Computed values

When the etch step (*Si)GeI3 + H(g) → *Si• + GeHI3(g) (H• breaking the last Ge-Si back bond, from the Ge side) on Si(111) terminated with one H per outermost Si atom (cell area 1.15 nm²) is calculated with RPBE//r2SCAN+rVV10 (remark: not checked against measurements), the energy of adsorption before the reaction step (negative if bound) is 0.08 eV and the energy of the separated products relative to the separated reactants is -1.46 eV.

When the etch step (*O)2SiF2 + H2O(g) → (*O)SiF2(OH) + *OH (H2O breaking the Si-O back bond; once the site has reacted with 1 HF) on amorphous SiO2 with 1.4 × 10¹⁴ free OH groups/cm² (cleavage of the 1.60 Å bond of the Si initially coordinated by F at 1.58 and 1.58 Å and O at 1.59 and 1.60 Å, cell area 1.45 nm²) is calculated with r2SCAN+rVV10 (remark: not checked against measurements; one patch of a glass that a learned potential made; one site of one small amorphous model; the surface is metastable, as it has a lower form), the energy change on adsorption of the intact reactant (negative if bound) is -0.45 eV, the energy change on forming the product from the separated reactants is -0.11 eV and the reaction energy from separated reactants to product at the most favorable site found is -0.49 eV.